Computed values

Ag<sub>8</sub>Ga<sub>6</sub>Sn (space group R-3) by r²SCAN → color coordinate L* 91, redness (a*) 0.00, CIELAB b* (+ yellow, − blue) 2, CIELAB chroma C* 2
Yb<sub>5</sub>Co<sub>4</sub>Si<sub>14</sub> (space group P2<sub>1</sub>/c) by r²SCAN → plasma frequency 0.86 eV, √⟨v_F²⟩ 0.83 ×10⁵ m/s, ρλ 71.2 ×10⁻¹⁶ Ω m², lowest free-carrier plasma energy 0.38 eV, largest intraband plasma frequency 1.18 eV, resistivity–mean free path product along the best axis 45.8 ×10⁻¹⁶ Ω m²
ScMgGa4 (space group Immm) by r²SCAN → volume-normalized absorption cross section of a small nanosphere in water (400–700 nm) 9.1 μm²/μm³, volume-normalized absorption cross section of a small nanosphere in water (700–1350 nm) 3.4 μm²/μm³
SrScZrPt2 (space group I-4m2) by r²SCAN → bandgap calculated with spin–orbit coupling (SOC) 0.00 eV